Within DFT (PBE), Cs2CaHgF6 (space group Fm-3m) is found to have a mean clamped-ion dielectric constant of 2.545.
Within DFT (LDA), SnGeS3Se (space group C2/m) is found to have an alloy formation enthalpy from the R-3m parent compounds Sn2S3Se and Ge2S3Se of 11.19 meV atom⁻¹, a Poisson's ratio (Voigt–Reuss–Hill average) of 0.251, a v_L (polycrystal) of 4.286 km/s, a shear sound speed (polycrystalline) of 2.473 km/s and a Debye temperature Θ_D from the average sound velocity of 294.7 K.
the (11-20) Ba2Li2CS surface (space group P-6m2, No. 187) (8.3 Å thick film) was studied in DFT (r2SCAN), where its calculated minimum direct energy gap equals 0.294 eV.
Within hybrid DFT (HSE06), the (010) surface of In3PAsSb (space group Imm2) (6.6 Å film) is found to have a calculated minimum direct energy gap of 1.260 eV.